DFT results

* In₈SbPAs₆ in Cm: r²SCAN+rVV10 (remark: doubtful: it includes the strain energy of another functional's geometry) energy of mixing from In4PAs3 and In4SbAs3 in the Cm structure 5.147 meV/atom